r2SCAN ΔSCF on r2SCAN+rVV10 geometries run on amorphous Al2O3 with a surface fluorine density of 7.2 nm⁻², C atom (bonded to 2 F and C; C-F 1.30 Å, C-C 1.33 Å) of intact adsorbed hexafluorobutadiene, surface coverage 0.90 nm⁻² (remark: not checked against measurements; one small patch, and a learned potential made the glass; the surface is metastable, as it has a lower form) finished: C 1s XPS chemical shift referenced to the C atom bonded to C and 2 F in the free C4F6 molecule = 0.78 eV, initial-state C 1s binding energy shift with respect to C bound to 2 F and another C in gaseous C4F6 = 1.53 eV, final-state contribution to the C 1s core-level shift relative to C bonded to 2 F and C in gas-phase C4F6 = -0.75 eV
r2SCAN run on Si [#227], Ga interstitial at the 90° Shockley partial dislocation, Burgers vector 1/6⟨112⟩, line along ⟨110⟩, glide plane (111), core structure: glide set, with the single-period reconstruction, one defect per 15.4 Å of line (remark: this method missed its lab check; the clean core has a lower form, which was corrected for) finished: segregation energy to the dislocation with EF at VBM + 0.08 eV, sign chosen so that positive means attraction = 0.90 eV, segregation energy to the dislocation with EF at VBM + 0.59 eV, sign chosen so that positive means attraction = 1.30 eV
r2SCAN run on amorphous phase of In-Ga-Zn-O with 1:3:6 cation stoichiometry, O atom (bonded to 1 Ga and 2 Zn; to 1 Ga and 3 Zn without the defect; 2.89 Å from the defect) at an O vacancy (charge +2; the missing O was bonded to 1 Ga and 3 Zn; nearest metals Zn at 2.2 Å, Ga at 2.3 Å, Zn at 2.5 Å, Zn at 2.6 Å and Ga at 3.1 Å) (remark: not checked against measurements; a learned potential made the glass; includes a lasting rearrangement of the glass; without the cell's charged background, about 0.2 eV higher per unit of positive charge; with the core hole its sign may differ) finished: initial-state contribution to the O 1s binding energy shift from the average over O atoms in the defect-free film = 0.19 eV, defect-induced initial-state shift in the O 1s binding energy of the same atom = -0.16 eV
r2SCAN run on Ta2C [#164], substitutional Sc on the Ta site (Sc_Ta), Δμi ≤ 0 and vacancy E_f ≥ 0 as the only bounds on the rich limits, no limits from other compounds (remark: not checked against measurements) finished: Sc impurity formation energy in the Ta-rich limit, referenced to bulk Sc = 0.37 eV, Sc impurity formation energy in the C-rich limit, referenced to bulk Sc = -0.73 eV
PBEsol run on B diffusion along the Σ13 (431)[-111] STGB in bcc Mo (remark: the same calculation in r2SCAN missed its lab check) finished: ΔE_sub of B relative to the most stable B state there = 1.03 eV, relative energy of interstitial B, referenced to the most stable B state there = 0.00 eV
r2SCAN run on alpha-quartz SiO2 [P3221], Al on Si's site next to interstitial Cu, charge 0 (remark: such values missed their lab check) finished: initial-state shift in Si 2p core-electron binding energy (ΔCEBE) from its perfect-crystal value, for a single atom 4.0 Å from the defect center = 0.47 eV, initial-state shift in Si 2p core-electron binding energy (ΔCEBE) from its perfect-crystal value, for a single atom 4.1 Å from the defect center = 0.56 eV
optB86b-vdW on r2SCAN geometries run on Al [#225], vacancy-mediated W diffusion, substitutional on the Al site, paired with V_Al (remark: not checked against measurements) finished: barrier to long-range 3D migration = 2.42 eV, energy of the highest solute–vacancy exchange transition state above the lowest-energy solute–vacancy pair = 2.42 eV, vacancy–solute binding energy, positive for attraction = 0.03 eV
rev-vdW-DF2 run on bare hex-La2O3(0001), ordered monolayer of the amine C12H27N (R-NH2 → RNH2*, R = dodecyl), surface density 3.74 molecules per nm², 2 in each cell finished: number of gauche defects in the chains = 0 per cell, average number of bonds formed with the substrate = 1 per molecule, average N–La bond length (molecule–surface) = 2.74 angstrom
HSE06 run on cubic Y2O3, substitutional Al on the Y site (Al_Y), charge -1, spin 1/2, on the Y site with 6 O at a mean 2.28 Å, about C1 symmetry, nucleus: O with 4 Y at 2.21 to 2.28 Å, 4.14 Å from the atom with the most spin finished: principal component of A(¹⁷O) with the smallest absolute value = -11.8 MHz, ¹⁷O HFC principal value Aii (second largest in magnitude) = -12.2 MHz, oxygen-17 hyperfine interaction tensor eigenvalue farthest from zero = -20.9 MHz, core-polarisation term of the isotropic ¹⁷O HFCC = 1.76 MHz
r2SCAN+rVV10 on r2SCAN geometries run on an extra Ge atom in organosilicate glass (SiCOH) with one methyl group to each Si, charge 0, mean over cells' lowest sites (remark: not checked against measurements; the glass is a bond-switching model) finished: formation energy in the Ge-rich limit (bulk Ge reference) = 1.89 eV, formation energy with μ_Ge set to the energy of an isolated Ge atom = -2.16 eV
HSE06 on r2SCAN geometries run on amorphous phase of In-Ga-Zn-O with 5:1:3 cation stoichiometry, Ga atom (bonded to 4 O; to 5 O without the defect; 3.77 Å from the defect) at two interstitial H from a split H2 (charge 0; as one H on metal and a hydroxyl; the metals nearest to either H are Zn at 1.7 Å, Zn at 2.0 Å, In at 2.5 Å, In at 2.6 Å and In at 2.6 Å) (remark: such values missed their lab check; a learned potential made the glass) finished: NQCC C_Q for Ga-71 = -23.6 MHz
LDA run on (Ca, Zr) co-substituted perovskite BaTiO3 (2 Ca on Ba sites and 2 Zr on Ti sites per 8 formula units), one quasi-random structure, cell and atomic positions fully optimized (remark: not checked against measurements) finished: total energy relative to the perovskite end members (0.75 BaTiO3 + 0.25 CaZrO3) = 148.3 meV per formula unit